* KCuS [Pnma], (001) surface, 12.4 Å film: PBEsol+D3 (remark: doubtful: it includes the strain energy of another functional's geometry) surface energy per unit area 0.52 J m⁻²
* K2PbSSe [P-1], As substituting for Se, 1 in 6: HSE06 calculated widest band gap in the vicinity of the Fermi level 0.824 eV, calculated occupied-unoccupied gap 0.577 eV, total spin moment per cell 1 Bohr magnetons, largest single-site spin moment (m<sub>max</sub>) 0.423 Bohr magnetons
* intermetallic RuAl<sub>6</sub> [Cmcm], magnesium-on-ruthenium substitution, on 1 of 4 sublattice sites: HSE06 density of states within about 0.4 eV of the Fermi energy 0.316 states/eV per atom
* intermetallic Mg<sub>2</sub>Y<sub>3</sub>In [P-3m1]: HSE06 density of states within about 0.2 eV of the Fermi energy 0.631 states/eV per atom
* (100)-oriented Pb<sub>3</sub>S<sub>2</sub>Se surface [Immm], 4.2 Å slab: HSEsol+SOC electron affinity χ 3.38 eV
* hafnium zirconium titanium nitride HfZr<sub>4</sub>TiN<sub>6</sub> [Pm]: vdW-DF2 density of states within about 0.4 eV of the Fermi energy 0.367 states/eV per atom
* intermetallic Fe<sub>3</sub>Co<sub>5</sub>Pt [Imm2]: r²SCAN heat of formation -0.05 eV/atom
* Ca<sub>4</sub>Fe<sub>4</sub>P<sub>4</sub>CN<sub>3</sub> [I4mm]: PET-OMat-S (machine-learned potential) volume per atom 13.8 A^3/atom
* LaYBiSc<sub>3</sub>O<sub>9</sub> [Cm]: PBEsol heat of formation -3.13 eV/atom
* AgCl (silver monochloride) [R3m], (11-20)-oriented surface, 4.2 Å slab: PBEsol surface energy per unit area 0.11 J m⁻²
* (111)-oriented L12 Pt<sub>3</sub>Sn surface, 9.3 Å slab: HSE06 calculated E<sub>g</sub> 0.00 eV
* intermetallic TaAl [I4<sub>1</sub>/amd]: SCAN+rVV10 (remark: doubtful: it includes the strain energy of another functional's geometry) heat of formation -0.20 eV/atom; vs measured: TaAl (phase not stated): formation enthalpy -19.2 kcal/mol (298 K)
* MnHgC<sub>4</sub>N<sub>4</sub>S<sub>4</sub> [P1]: PBEsol (remark: doubtful: it relaxed to a cell whose proportions differ from the given one's by over 8%) largest single-site spin moment (m<sub>max</sub>) 3.852 Bohr magnetons
* beta-As2Te3 [R-3m], Lu substituting for Te (3-fold site), 1 in 21: HSE06+D3(BJ) calculated widest band gap in the vicinity of the Fermi level 0.710 eV, calculated occupied-unoccupied gap 0.000 eV; vs measured: undoped As2Te3 (C2/m): band gap 1.0 eV (298 K)
* Pt2Te [P63/mmc], (0001) surface, 13.0 Å film: mBEEF density of states within about 0.2 eV of the Fermi energy 0.358 states/eV per atom
* stannite copper cadmium tin selenide [I-42m]: HISS calculated occupied-unoccupied gap 1.001 eV
* Pt2B [P63/mmc], Hf substituting for Pt, 2.78% Hf: HSE06 density of states within about 0.4 eV of the Fermi energy 0.362 states/eV per atom
* ordered MoTeSe<sub>0.5</sub>S<sub>0.5</sub>, sheet: GW (G0W0 from PBE) calculated E<sub>g</sub> 2.00 eV
* yttrium scandium nitride Y<sub>3</sub>Sc<sub>5</sub>N<sub>8</sub> [Cm], sulfur-on-nitrogen substitution (site 4 of 8), on 1 of 16 sublattice sites: r²SCAN substitutional energy 0.66 eV
* D019 Fe<sub>3</sub>Ga [P6<sub>3</sub>/mmc]: HSE06 density of states within about 0.4 eV of the Fermi energy 0.391 states/eV per atom, spin polarisation near the Fermi level -44.31 %, largest single-site spin moment (m<sub>max</sub>) 2.865 Bohr magnetons; vs measured: Fe3Ga (Fm-3m): ordered moment 2.18 μB (for Fe, 298 K, site D)
* (110)-oriented Ga<sub>2</sub>GeSe surface [I-42d], 10.1 Å slab: GLLB-SC calculated E<sub>g</sub> 1.48 eV
* CaIr2O6 [P-31m], (11-20) surface, 10.5 Å film: r²SCAN surface energy per unit area 1.33 J m⁻²
* ordered In<sub>0.2</sub>Ga<sub>0.6</sub>Al<sub>0.2</sub>P<sub>0.8</sub>Sb<sub>0.2</sub> [Pm]: ωB97X calculated E<sub>g</sub> 5.00 eV
* NbRu2Ni [P4/mmm], Hf substituting for Nb, 1 in 8: optPBE-vdW density of states within about 0.4 eV of the Fermi energy 0.874 states/eV per atom